Simulation summary

DFT (LDA) predicts that an antiparallel bilayer of H-WTe2 on PtS2 in AbC CbC stacking (stacking listed bottom to top, anions in uppercase, layers strained to a common in-plane lattice constant) (remark: not checked against measurements) has an energy relative to AbC AcA stacking of 122.56 meV per unit cell, an interlayer separation measured between the facing planes of atoms of 3.879 Å and an electrostatic potential difference (vacuum above minus vacuum below) of 164.4 mV.